With r2SCAN, we obtain for BaW2O6(TeO3) in Pnma, #62 a shortest W–O bond length of 1.75 Å, a shortest Te–O bond length of 1.89 Å and a shortest Ba–O bond length of 2.68 Å.
Calculations on Sr4NiFe3O12 in Im-3m, #229 with r2SCAN+U yield a shortest Fe–O bond length of 1.87 Å, a shortest Ni–O bond length of 1.96 Å and a shortest Sr–O bond length of 2.71 Å.
With r2SCAN+rVV10, we obtain for AgScSn2Te4 in P2/m a shortest Sc–Te bond length of 2.96 Å, a shortest Ag–Te bond length of 2.99 Å and a shortest Sn–Te bond length of 3.10 Å.
Calculations on Ni3RhSe6 in R3, #146 with r2SCAN yield a shortest Ni–Se bond length of 2.40 Å and a shortest Rh–Se bond length of 2.46 Å.
Calculations on MnRuRhSn in F-43m with r2SCAN yield a shortest Mn–Rh bond length of 2.70 Å, a shortest Mn–Ru bond length of 2.70 Å and a shortest Ru–Sn bond length of 2.70 Å.
With r2SCAN, we obtain for Ba2In2Si3O10S in Pca2_1, #29 a shortest Si–O bond length of 1.60 Å, a shortest In–O bond length of 2.08 Å, a shortest In–S bond length of 2.45 Å and a shortest Ba–O bond length of 2.66 Å.
Calculations on Ca2InBi6 in C2/m with r2SCAN+rVV10 yield a closest Bi–Bi contact distance of 3.04 Å, a shortest In–Bi bond length of 3.18 Å and a shortest Ca–Bi bond length of 3.33 Å.
With r2SCAN+U+rVV10, we obtain for CsRb2FeCl5 in I4/mcm, #140 a shortest Fe–Cl bond length of 2.31 Å, a shortest Rb–Cl bond length of 3.23 Å and a shortest Cs–Cl bond length of 3.62 Å.